Computed values

1. CaNiO2 (Fd-3m), start: HSE06: spin-polarised G0W0@HSE06 (with PBEsol+U's spin-orbit coupling added) band gap by G0W0 from HSE06 with spin-orbit coupling 5.59 eV, splitting of the conduction edge between the spins by G0W0 from HSE06 with spin-orbit coupling 0.17 eV, margin from the conduction edge up to the lowest empty d level by G0W0 from HSE06 with spin-orbit coupling 0.21 eV
2. C$_{3}$HSe (P$\bar{1}$): r²SCAN+D4 net magnetic moment 0.0 μB per atom
3. Cs2PdCl2F4 (I4/mmm): r2SCAN volume 23 Å³ per atom
4. Ag$_{7}$BiO$_{8}$ (Fm$\bar{3}$m): r2SCAN formation energy -0.2 eV per atom
5. BiSnTe (P-3m1): r²SCAN+rVV10 formation energy -0.2 eV per atom
6. Zr(SeO$_{3}$)F$_{2}$ (Pnma): HSE06 computed least direct gap 5.79 eV
7. Li4ZnO3 (I-4m2): r²SCAN+rVV10 formation energy -1.9 eV per atom
8. Pd$_{3}$Ga$_{5}$Si (Imm2): r2SCAN formation energy -0.4 eV per atom
9. Cd$_{3}$SCl$_{4}$ (P$\bar{3}$m1): PBE+D3 net magnetic moment 0.0 μB per atom
10. YGa (Cmcm): r2SCAN density 5.51 g/cm³, cohesive energy 4.24 eV/atom, states at Fermi level 0.533 per eV per atom
11. Li$_{2}$PdPt (Imm2): phonons alone in PBEsol, at 300 K mean free path of electrons at 300 K 25.3 nm
12. half-Heusler LiCdAs (F-43m), temperature: 300, grain: 50: Boltzmann equation in PET-MAD, on a structure that the potential relaxed and DFT didn't share of the lattice thermal conductivity that is tunnelling between modes at 300 K by the Boltzmann equation in a learned potential 1 %, share of the heat-carrying phonons' scattering that is by four-phonon collisions at 300 K by the Boltzmann equation in a learned potential 22 %, free path beyond which half of the heat is carried at 300 K by the Boltzmann equation in a learned potential 139.7 nm, lattice thermal conductivity along a at 300 K by the Boltzmann equation in a learned potential 6.58 W/(m K), lattice thermal conductivity along b at 300 K by the Boltzmann equation in a learned potential 6.58 W/(m K), lattice thermal conductivity along c at 300 K by the Boltzmann equation in a learned potential 6.58 W/(m K)
13. Ca$_{2}$Cu$_{2}$I (P6$_{3}$/mmc): r2SCAN lowest plasma frequency of any direction 1.06 eV, highest plasma frequency of any direction 4.70 eV, root-mean-square Fermi velocity 6.12 10⁵ m/s, resistivity times mean free path 21.0 10⁻¹⁶ Ω m², resistivity times mean free path, along the best axis 14.5 10⁻¹⁶ Ω m², resistivity times mean free path, along the worst axis 187.9 10⁻¹⁶ Ω m²
14. ZrBeB (Imma): r²SCAN+rVV10 density 5.24 g/cm³, cohesive energy 6.05 eV/atom, states at Fermi level 0.288 per eV per atom
15. Li$_{3}$PO$_{2}$S$_{2}$ (Pbca): HSE06 computed band gap 4.9 eV
16. Pa$_{3}$Co$_{3}$Sb$_{4}$ (I$\bar{4}$3d): r²SCAN+rVV10 formation energy -0.7 eV per atom
17. NiPtZn$_{2}$ (P4/mmm): r2SCAN computed band gap 0.0 eV
18. In$_{2}$NbMoS$_{4}$ (Pmm2): vdW-DF3-opt2 computed band gap 0.0 eV
19. ZrHSe (P-6m2): r²SCAN+rVV10 density 6.69 g/cm³, energy above competing phases 137 meV/atom, cohesive energy 4.71 eV/atom, states at Fermi level 0.56 per eV per atom
20. SmSiBO$_{5}$ (P3$_{1}$): HSE06 (remark: 4f levels left out) computed least direct gap 7.27 eV
21. CdZrO$_{3}$ (R$\bar{3}$): r²SCAN+rVV10 net magnetic moment 0.0 μB per atom
22. Au$_{2}$TlSb (P$\bar{6}$m2): PBEsol with the coupling to phonons Sommerfeld coefficient γ 5.42 mJ/(mol K²)
23. Sr2Pd2H (P4/mmm): PBEsol volume 20 Å³ per atom
24. tetragonal NaLiZnSe2 (I-4m2): r2SCAN density 3.94 g/cm³, energy above competing phases 59 meV/atom, cohesive energy 2.95 eV/atom